Simulation summary

Crystal  Symmetry  System  Functional  Result
Ga5 Ir1 Ta1  P4/mmm  -  BEEF-vdW  cell volume per atom 17 Å^3/atom
Au1 Cu1 Si2 Sr1  I-4m2  under uniaxial strain of -0.8% in the [001] direction  DFT (PBEsol)  minimum optical phonon frequency ω_min at the Γ point (imaginary modes negative) 70.64 1/cm